First-principles data

At the GGA-PBEsol level, Sc3Pd2Mg3Si (P-62m) shows a bulk modulus of 76 GPa.
At the GGA-PBEsol level, MgPtSn (F-43m) shows a bulk modulus of 102 GPa.
According to GGA-PBEsol, monoclinic BaCuSbSe3 (P21/m, #11) has a bulk modulus of 44 GPa.
According to GGA-PBEsol, tetragonal MgPd5Se (P4/mmm, #123) has a bulk modulus of 152 GPa.
At the GGA-PBEsol level, Ba2MgCrO6 (Fm-3m) shows a bulk modulus of 137 GPa.
According to GGA-PBEsol, monoclinic W3VN4 (Pm, #6) has a bulk modulus of 281 GPa.
At the HSE level, orthorhombic LaYPtGe (Amm2, #38) shows a bulk modulus of 82 GPa.
According to HSE, tetragonal Ta5V (P4/mmm, #123) has a bulk modulus of 202 GPa.
According to PET-MAD-S 1.6 (machine-learned potential), W3Ge4Si2 (C222) has a bulk modulus of 187 GPa.
According to MACE-MPA-0 (machine-learned potential), monoclinic K4AuICl2 (P2/m, #10) has a bulk modulus of 15 GPa.
At the GGA-PBEsol level, orthorhombic SrAl2GaGe (Imm2, #44) shows a bulk modulus of 57 GPa.
At the MACE-MPA-0 (machine-learned potential) level, rhombohedral BaIrNiAu (R3m, #160) shows a bulk modulus of 69 GPa.
At the GGA-PBEsol level, monoclinic ScGaAl2N4 (P2/m, #10) shows a bulk modulus of 237 GPa.
At the PET-OMAD-S (machine-learned potential) level, BaCdO2 (R-3m) shows a bulk modulus of 95 GPa.
According to GGA-PBEsol, rhombohedral Ca2AuN (R-3m, #166) has a bulk modulus of 62 GPa.
According to GGA-PBEsol, orthorhombic InTiZnGa (Pmmm, #47) has a bulk modulus of 105 GPa.